First-principles data

Formula, Space group, System, Functional, Remark, Result
one arsenic atom incorporated substitutionally on the tantalum sublattice 0.6 Å beneath the epsilon-TaN(10-11) surface terminated by nitrogen, -, arsenic relaxes away from the ideal site, rev-vdW-DF2, "metastable, as the impurity lies lower away from the site", Δz of As from the topmost clean-surface atoms (positive outward) 0.27 angstrom; As offset from the lattice site 1.13 angstrom; As–N NN distance 1.90 angstrom; As–Ta NN distance 2.72 angstrom; Bader charge on As 0.23 e; max. host atom displacement 0.23 angstrom
otherwise clean GaAs(001)-β2(2×4) surface, -, "reaction C(CH3)3* → H* + CH2C(CH3)2(g) (β-hydride elimination; the group's β H atom goes to the Ga atom that bore the alkyl) at a threefold atom at the trench's edge and the dimer atom that it bears (Ga-C(CH3)3 and bare As), 2.55 nm² slab cell", r²SCAN+rVV10, -, ΔZPE‡ -0.21 eV; ΔZPE of reaction (to separated products) -0.17 eV
Ga vacancy near the interface between HfO2 and GaN(0001), -, "GaN (0001) Ga-face against HfO2, interface 1, 6.1 Å into GaN, site bonded to 4 N", HISS, one site in one model; a metastable level in HSE06; the same calculation in HSE06 missed its lab check, energy of the -1/-2 transition level relative to the valence-band edge of GaN 2.22 eV
α-cristobalite SiO2(101) with single silanols (one OH per surface Si) at 4.9 per nm², -, "reaction O-Ni(acac)* + H2O → O-Ni(OH)* + Hacac (co-reactant's ligand exchange; following O-H* + Ni(acac)2 → O-Ni(acac)* + Hacac; the grafted Ni is bonded to one O and one OH of the surface), 1.63 nm² slab cell", HSE06-D3(BJ)//r²SCAN+rVV10, r2SCAN+rVV10 missed its lab check on barriers; the saddle may be that of another motion, "activation barrier relative to the adsorbed state 1.84 eV; apparent activation energy (TS relative to the separated reactants) 1.05 eV; backward barrier from the adsorbed products 0.38 eV; energetic span δE, max(Ej − Ei) with state j after state i, desorption included 2.39 eV"
"one Bi adatom at the A step of Ni(111), the step with a square microfacet", -, -, RPBE, -, step-foot site energy referenced to the terrace -0.690 eV
bare w-ZnO(10-10), -, "ordered monolayer of the amine C18H39N (R-NH2 → RNH2*, R = octadecyl), coverage 3.98 molecules nm⁻², 2 per surface cell", r²SCAN+rVV10 on rev-vdW-DF2 geometries, this kind of calculation missed its lab check; such changes were mostly too negative, "ΔWF upon coating (vacuum-level offset, band bending not included) -2.44 eV"
copper dialuminide, I4/mcm, Cd_Al, PBEsol on r²SCAN geometries, not checked against measurements, "defect formation energy of dissolved Cd, chemical potentials fixed by bulk Cd and bulk Al 0.69 eV"
rutile GeO2, P42/mnm, "Cd on Ge's site, net spin 1 μB at charge -1 and 0 μB at charge -2", HSE06 + one-dimensional multiphonon theory, "other routes probably dominate; such values missed their lab check badly, and real capture can be far faster", "σp (direct multiphonon, 300 K, q = -2) 3.5e-21 cm²; σp (direct multiphonon, 150 K, q = -2) 5.5e-21 cm²; σp (direct multiphonon, 450 K, q = -2) 3.4e-21 cm²; direct multiphonon hole capture coefficient at 300 K for the defect in charge state -2 3.6e-14 cm³/s; thermal activation energy of σp near 300 K, hole capture by the defect in charge state -2 -0.01 eV"